First-principles data

- B2CTe [I-42d, tetragonal]: r²SCAN direction-averaged hole mass mh (harmonic mean) 0.372 m_e